Task: estimate the r2SCANh result for BaZnF4 (Cmc21).
Answer: shear modulus of a randomly oriented polycrystal 28.2 GPa, tensile modulus (isotropic) 73.5 GPa, isotropic Poisson's ratio 0.305, elastic stiffness c11 142 GPa, elastic stiffness c12 44.8 GPa and elastic stiffness c13 68.6 GPa